DFT results

| crystal | symmetry | functional | remark | result |
|---|---|---|---|---|
| SnPb2SiO8 | C2/m | DFT-r2SCAN | - | mean distance from the Pb site to its 6 nearest neighbours 2.151 Å |
| Bi3AlO | Pm-3m | DFT-HSE06 | doubtful | lowest optical phonon at the zone centre (negative if imaginary) -78.97 cm⁻¹ |